KAs4O6(N3) (space group P6/mmm) | HSE | calculated E_g (direct): 4.45 eV
Cu2CdSiTe2Se2 (space group C2) | HSE | calculated E_g (direct): 1.32 eV | calculated band gap in the presence of spin-orbit coupling: 1.21 eV
Y2Hf2O7 (yttrium hafnate) (space group Ama2), spin-unpolarized | r²SCAN | calculated E_g (direct): 4.51 eV
InGaAsP (space group Cc) | HSE | calculated E_g (direct): 1.41 eV | calculated band gap in the presence of spin-orbit coupling: 1.35 eV
AgMnAs2O7 (space group C2) | r²SCAN+U | calculated E_g (direct): 0.66 eV
Sr(H2PO2)2 (space group C2/c) | r²SCAN | calculated E_g (direct): 6.14 eV
Ag4CdGe2S7 (space group Cc) | HSE | calculated E_g (direct): 1.92 eV
RbInTe2 (space group R-3m) | HSE | calculated E_g (direct): 1.37 eV
Ba2InOsO6 (space group Fm-3m) | HSE | calculated E_g (direct): 2.62 eV | mass density: 8.10 g cm⁻³ | energy relative to the most stable decomposition products: -54 meV atom⁻¹
LiCr2Mo3O12 (space group P21/c) | r²SCAN+U | calculated E_g (direct): 1.04 eV
CdAlSbTe (space group R3m) | HSE | calculated E_g (direct): 1.62 eV | mass density: 5.03 g cm⁻³
LiSrAsO4 (space group P61) | HSE | calculated E_g (direct): 6.13 eV
Ba8V7O22 (space group R-3m) | HSE | calculated E_g (direct): 0.74 eV
Na2CaO2 (space group P-3m1) | HSE | calculated E_g (direct): 4.36 eV
HfGeO4 (hafnium germanate) (space group I41/amd) | HSE | calculated E_g (direct): 6.19 eV
BaMg2Bi2 (space group P-3m1) | HSE | calculated E_g (direct): 1.06 eV
Mg2TiO4 (dimagnesium titanate) (space group P4322) | HSE | calculated E_g (direct): 5.23 eV
Lu2NiRhO6 (space group P21/c) | HSE | calculated E_g (direct): 1.50 eV | mass density: 9.24 g cm⁻³
SrS3 (strontium trisulfide) (space group Aea2) | HSE | calculated E_g (direct): 2.13 eV | mass density: 3.00 g cm⁻³ | energy relative to the most stable decomposition products: 40 meV atom⁻¹
ordered BeTe0.75Se0.25 (space group P-4m2) | HSE | calculated E_g (direct): 2.63 eV
IrSbSe4 (space group Pnma) | HSE | calculated E_g (direct): 0.58 eV | calculated band gap in the presence of spin-orbit coupling: 0.53 eV
Rb2LiAlF6 (space group Fm-3m) | HSE | calculated E_g (direct): 9.95 eV | calculated band gap in the presence of spin-orbit coupling: 9.93 eV
C5H10N2F2 (space group C2/c) | HSE | calculated E_g (direct): 6.82 eV
sulvanite Cu3NbS4 (space group P-43m) | HSE | calculated E_g (direct): 3.11 eV